Calculations on hexagonal LiMnBO₃ with r²SCAN+U yield an n-type DOS effective mass of 0.53 m0, an effective density of states for electrons at room temperature of 9.8e+18 cm^-3, an energy distance to the next-lowest conduction band with the same spin orientation of 1.10 eV, an effective mass of a hole (m*_h) of 4.2 m0, a valence band DOS mass of 8.7 m0 and a valence-band effective DOS at room temperature of 6.5e+20 cm^-3.

Calculations on Fe₇O₄(PO₄)₄ (P1̄, #2) with r²SCAN+U yield an n-type DOS effective mass of 5.4 m0, an effective density of states for electrons at room temperature of 3.1e+20 cm^-3, an energy distance to the next-lowest conduction band with the same spin orientation of 0.31 eV, an exchange splitting between the conduction band minima of the two spin channels of 0.42 eV, an effective mass of a hole (m*_h) of 9.1 m0 and a valence band DOS mass of 9.0 m0.

Calculations on Rb₂LaYTe₄ (P2/m, #10) with r²SCAN+rVV10 yield an n-type DOS effective mass of 0.94 m0, an effective density of states for electrons at room temperature of 2.3e+19 cm^-3, an energy separation to the next conduction band of 0.04 eV, an effective mass of a hole (m*_h) of 0.67 m0, a valence band DOS mass of 1.1 m0 and a valence-band effective DOS at room temperature of 2.8e+19 cm^-3.

Calculations on MgGa₂Br₂Cl₆ (P3̄, #147) with r²SCAN+rVV10 yield an n-type DOS effective mass of 0.68 m0, an effective density of states for electrons at room temperature of 1.4e+19 cm^-3, an energy separation to the next conduction band of 0.42 eV, an effective mass of a hole (m*_h) of 10 m0, a valence band DOS mass of 8.9 m0 and a valence-band effective DOS at room temperature of 6.7e+20 cm^-3.